DFT results

crystal  symmetry  functional  remark  result
TmIr₄B₄  No. 86  PBE  4f moments left out  net magnetization 0.00 Bohr magnetons per atom
Sc₃UN₄  No. 139  r2SCAN  -  formation enthalpy -1.97 eV atom⁻¹
GeO₂ (germania)  No. 65  an optimally tuned hybrid (PBE-based, with a spin-orbit correction)  -  min. direct gap minus E_g (optimally tuned hybrid DFT) 0.00 eV
ScNi₂Si  No. 225  r2SCAN  -  average volume per atom 12.7 Å³ per atom
LiAlF₄ (lithium tetrafluoroaluminate)  No. 30  r2SCAN  -  bulk elastic modulus 76 GPa
Sr₂CoWO₆ (strontium cobalt tungstate)  No. 14  r²SCAN+U  -  spin polarisation of the current along its most favourable direction 0.0 %; maximum altermagnetic splitting ΔE_max 0.00 eV; average AM spin splitting 0.000 eV; altermagnetic (AM) stabilisation energy ΔE = min(E_non-AM) − min(E_AM) -8.3 meV per magnetic atom
C54 RuAl₂  -  PBE  -  formation enthalpy -0.69 eV atom⁻¹
Ba₂FeRuO₆  No. 187  r²SCAN+U  -  average volume per atom 13.8 Å³ per atom
CrTiCl4  C2/c  r²SCAN+U+rVV10  -  formation enthalpy -1.60 eV atom⁻¹
Cs₂SbICl₅  No. 65  HSEsol  -  calculated smallest direct gap 0.72 eV; calculated E_gap with SO coupling 0.28 eV; calculated density 3.79 g/cm³; energy relative to competing phases 32 meV per atom
CsCr₂F₆  No. 12  a test of r²SCAN+U's magnetic order (no splitting calculated)  -  average altermagnetic spin splitting (HSE06) 0.000 eV
Ba₄NI₄Br  No. 23  r²SCAN+rVV10  -  average volume per atom 41.8 Å³ per atom
KMn₂CuAs₂  No. 139  r2SCAN  -  average volume per atom 23.0 Å³ per atom
NaAl(CO₃)₂  No. 155  HSE06  -  formation enthalpy -1.93 eV atom⁻¹
VS (vanadium monosulfide)  No. 194  a test of r²SCAN+rVV10's magnetic order (no splitting calculated)  -  average altermagnetic spin splitting (HSE06) 0.000 eV
TbCuSi  No. 194  PBEsol  -  calculated density 7.66 g/cm³; density of states at the Fermi level 0.41 per eV per atom
n = 3 Ruddlesden-Popper Ba₄Pb₃O₁₀  -  r2SCAN  -  average volume per atom 16.6 Å³ per atom
K3RuO4  P-1  r2SCAN  -  formation enthalpy -1.49 eV atom⁻¹
BaTm2NiO5  Immm  PBE  -  modulus of elasticity in shear 71 GPa; E 181 GPa
Pa₂FeSb₄  No. 115  r²SCAN+rVV10  -  net magnetization 0.00 Bohr magnetons per atom
LiFeO₂ (lithium iron(III) oxide)  No. 58  PBE, unrelaxed  -  mean altermagnetic splitting ⟨ΔE⟩ (GGA-PBE) 0.182 eV; maximum altermagnetic spin splitting (PBE) 0.82 eV; PBE current spin polarization along the optimal direction 43 %; maximum site-resolved magnetic moment calculated with PBE 3.44 μB
CrMn₃P₄  No. 6  PBE  -  average volume per atom 12.1 Å³ per atom
Be(BF₄)₂ (beryllium tetrafluoroborate)  No. 130  r2SCAN  -  formation enthalpy -3.10 eV atom⁻¹
Rb₂SnO₃ (rubidium stannate)  No. 63  r²SCANh  -  formation enthalpy -1.74 eV atom⁻¹
KNb₂F₆  No. 9  r2SCAN  -  average volume per atom 13.6 Å³ per atom
CaGeN2  I-42d  r²SCANh  -  net magnetization 0.00 Bohr magnetons per atom
Na2Ca2(CO3)3  Amm2  r2SCAN  -  formation enthalpy -2.24 eV atom⁻¹
V(BF₄)F  No. 15  r²SCAN+U  -  max. atomic moment 2.22 μB; net magnetization 0.00 T; energy change from FM to the most stable non-FM ordering -2.3 meV per magnetic atom
Ba₂MnCrO₆  No. 225  r²SCAN+U  -  average volume per atom 12.0 Å³ per atom
CaTb2Mg2  I4/mmm  PBE  -  formation enthalpy -0.05 eV atom⁻¹
RbSrBi  No. 129  PBEsol, quasi-harmonic to first order  -  orientationally averaged linear TEC α at T = 300 K (GGA-PBEsol) 21.7 ppm/°C; average Grüneisen parameter at 300 K (PBEsol) 1.28; PBEsol temperature derivative of pressure at constant volume at 300 K 1.10 MPa/K
KFePdF₆  No. 62  r²SCAN linear response, mean field  -  linear-response MFA antiferromagnetic transition temperature T_N 868 K